Ba3 Cu4 P4 (space group P-3m1), zirconium on the barium site (site 2 of 2), 1 in 9 | GGA-PBEsol (remark: doubtful: this method may have relaxed the cell to another structure than the given one) | substitution energy 0.30 eV
Ga3 In5 S4 Se4 (space group P1), antimony on the selenium site (site 2 of 4), 1 in 8 | LDA (remark: doubtful: it includes the strain energy of another functional's geometry) | substitution energy 1.85 eV
Ba1 In2 O4 (space group P21/m), lead on the indium site (site 1 of 2), 1 in 8 | GGA-PBEsol | substitution energy 2.10 eV
Ga1 Hf4 N2 Zn1 (space group P-6m2), mercury on the zinc site, 1 in 4 | SevenNet-l3i5 (machine-learned potential) | substitution energy 0.09 eV
Nb1 Sn1 Ti2 (space group P42/mmc), germanium on the tin site, 1 in 8 | HSE | substitution energy -0.58 eV
post-perovskite MgGeO3 (space group Cmcm), silicon on the magnesium site, 1 in 6 | GGA-PBEsol | substitution energy 3.93 eV
CdHg3Zn2S6 (space group P3m1), Au substituting for Zn (site 2 of 2), 1 in 6 | r2SCAN+D4 | substitution energy 2.63 eV
Al1 As1 (space group P42/mnm), selenium on the arsenic site, 1 in 16 | SOGGA | substitution energy 0.35 eV
Pt3Ag5 (space group R-3m), Cd substituting for Ag (site 1 of 3), 1 in 20 | HSE | substitution energy -0.65 eV
Al1 Ga3 P3 Sb1 (space group P3m1), germanium on the gallium site (site 2 of 6), 1 in 18 | LDA (remark: doubtful: it includes the strain energy of another functional's geometry) | substitution energy 1.08 eV
Al1 Ga1 In1 N3 (space group Cc), mercury on the indium site, 1 in 6 | r²SCAN | substitution energy 3.80 eV
Ga3 Mn2 (space group P4/m), lead on the gallium site (next to 8 Ga and 4 Mn), 1 in 18 | LDA (remark: doubtful: it includes the strain energy of another functional's geometry) | substitution energy 3.40 eV
Fe7 In1 N2 (space group Fm-3m), silicon on the indium site, 1 in 4 | r²SCAN | substitution energy -0.34 eV
BaAu3Si (space group P21/m), As substituting for Si, 1 in 6 | MACE-MPA-0 (machine-learned potential) | substitution energy 0.19 eV
Cd3 S4 Zn1 (space group P3m1), manganese on the zinc site (site 1 of 2), 1 in 6 | GGA-PBEsol | substitution energy 0.63 eV
Se1 Te1 Zn2 (space group Pmm2), antimony on the selenium site (site 2 of 2), 1 in 6 | GGA-PBEsol (remark: doubtful) | substitution energy 2.08 eV